First-principles data

Within r²SCAN+rVV10, SrYAgSe$_3$ [Pnma, No. 62] is found to have a volume of 25 Å³ per atom.
Within HSE, NbP$_2$S$_6$ [P1, No. 1] is found to have a theoretical electronic band gap of 1.3 eV.
Within r²SCAN+rVV10, BaLaSb$_2$Te$_6$ [P2$_1$/c, No. 14] is found to have a volume of 34 Å³ per atom.
Within r²SCAN+rVV10, Fr$_2$NaAlAs$_2$ [Ibam, No. 72] is found to have a nearest-neighbour bond length d(Al–As) of 2.54 Å, a nearest-neighbour bond length d(Na–As) of 2.97 Å and a nearest-neighbour bond length d(Fr–As) of 3.62 Å.